## Pb<sub>3</sub>S<sub>2</sub>Se [P-3m1, No. 164]
PET-MAD-S 1.6 (machine-learned potential) results
volume: 27.7 Å^3/atom

## AgAuS(100) slab [Cmcm, No. 63], 4.5 Å thick
PBEsol results
VBM depth below vacuum: 5.20 eV

## CuPt-ordered GaInP<sub>2</sub>(11-20) slab [R3m, No. 160], 10.0 Å thick
HSE06@PBE results
electron affinity (EA): 3.94 eV

## AlGa<sub>2</sub>In<sub>2</sub>P<sub>5</sub> [R3m, No. 160]
PET-OMat-S+D3(BJ) (machine-learned potential) results
B<sub>0</sub>: 75 GPa

## GeO<sub>8</sub>SiSn<sub>2</sub> [Immm, No. 71], neutral V<sub>Sn</sub> center, 24-atom simulation cell
LDA results
remark: doubtful
total magnetic moment per cell: 3.958 μB
maximum local spin moment: 0.674 μB

## Al<sub>3</sub>GaIn<sub>2</sub>N<sub>4</sub>P<sub>2</sub> [P1, No. 1]
PBE results
mean interatomic distance between phosphorus and its 4 nearest neighbouring atoms: 2.435 Å

## WC-type NTa, neutral V<sub>Ta</sub> center, in the nitrogen-rich limit, using a cell of 36 atoms
PET-MAD-S 1.6 (machine-learned potential) results
energy of formation: -1.24 eV

## MoS<sub>4</sub>Se<sub>4</sub>W<sub>3</sub>, 2D sheet
GFN1-xTB (tight binding) results
remark: doubtful: the cell and its end members may not have kept one structure
alloy formation energy referenced to the corresponding WSSe and MoSSe sheets: -1.194 meV/atom